Simulation summary

ordered Ba0.6Sr0.4F2 [#166] by DFT-PBEsol => mass density 4.80 g cm⁻³
MnCeAsO [#129] by DFT-r2SCAN => mass density 6.46 g cm⁻³, energy relative to the most stable decomposition products -130 meV per atom, crystal binding energy relative to isolated atoms 5.36 eV/atom